DFT results

HISS predicts that Ag3 As1 Se4 (P-43m) (-1.6% (111) biaxial strain) has a volume of 26 Å³/atom.
DD-RSH-CAM gives Cd4 Hg1 Se5 (R3m) (under 8 GPa) a theoretical band gap of 1.5 eV.
PBEsol predicts that K4SnGeSe2Te2 (Pm) has a longitudinal speed of sound in a polycrystal of 2.707 km/s, a transverse speed of sound in a polycrystal of 1.444 km/s and an elastic Debye temperature of 144.7 K.
r2SCAN predicts that Ca2SiF8 (C2/m) (on the lattice of Sr2SiF8) (remark: without LO-TO splitting) has a highest zone-center phonon of 770 cm-1.
PBEsol predicts that Be4TeO3 (Amm2) has a theoretical band gap of 0.0 eV.
r2SCAN predicts that As2 La2 O2 Pd1 Zn1 (P-4m2) (under biaxial strain of +2.4% in the (110) plane, other dimensions fixed) has a lowest optical phonon at the zone centre (negative if imaginary) of 39.41 cm⁻¹.
HISS predicts that In2TiF6 (C2/m) has a theoretical smallest direct gap of 2.536 eV.
PBEsol predicts that Bi1 O4 Ta1 (I4_1/a) has a lowest optical phonon at the zone centre (negative if imaginary) of 50.45 cm⁻¹, a mean electronic relative permittivity of 6.051, a long-wavelength refractive index (mean over directions) of 2.460 and a birefringence (extraordinary less ordinary index) of -0.105.
PBEsol gives B1 Na1 O4 Zr1 (I-4) an elastic Debye temperature of 396.6 K.
Experiment gives unstrained SnO2 (rutile, P42/mnm) a = 4.737, c = 3.186 Å (low temperature) and a density of 6.85 g/cm³. r2SCAN gives cassiterite (SnO2) (+2.4% (110) biaxial strain) a lattice constant a of 4.797 Å, a lattice constant c of 3.277 Å, a density of 6.641 g/cm³, a mean distance to the nearest neighbour of 2.077 Å, a shortest distance from Sn to its first shell of neighbours of 2.051 Å and a longest distance from Sn to its first shell of neighbours of 2.114 Å.
LDA gives CS2 (Pa-3) a volume of 23 Å³/atom.
PET-OMat-S+D3(BJ) (machine-learned potential) gives 1T-HfSe2 (P-3m1) (under 1.5 GPa) (remark: without LO-TO splitting) a highest zone-center phonon of 225 cm-1.
MACE-MPA-0 (machine-learned potential) predicts that Cd1 O6 Pb1 Te1 (P312) has a bulk modulus of 101 GPa.
r2SCAN predicts that Br6 Ca1 La1 Na1 (P3) (using the NaSrLaBr6 cell parameters) has a static dielectric constant of 13.
HISS predicts that In1 Mg5 (R32) has a density of states within about 0.2 eV of the Fermi level of 0.344 states/eV per atom.
rVV10 gives Al2 Mg2 S3 Te2 (P-3m1) (-1.6% (0001) biaxial strain) a volume of 24 Å³/atom.
r2SCAN+rVV10 predicts that Br1 I2 In1 Pb1 (Cm) has a formation energy of -0.9 eV/atom.
HSEsol predicts that C1 N1 Na1 O1 (Cmcm) has a theoretical smallest direct gap of 6.252 eV.
r2SCAN gives Ta6AlGe (Pm-3) a formation energy of -0.2 eV/atom.
SevenNet-l3i5 (machine-learned potential) predicts that As1 Br6 K2 Tl1 (R3) has a formation energy of -1.1 eV/atom.
HSE06 predicts that Al1 As3 In3 Sb1 (R3m) has a volume of 29 Å³/atom.
PBEsol gives Al3 Bi2 Ga1 Sb2 (Fmm2) (ε_[010] = -1%, uniaxial) (remark: without LO-TO splitting) a highest zone-center phonon of 316 cm-1.
LDA gives In1 Pd2 Ti1 (P4/mmm) a theoretical band gap of 0.0 eV.
PBEsol predicts that Ge1 I2 Sr4 Te1 (P2/m) (ε_[100] = +3%, uniaxial) has a volume of 38 Å³/atom.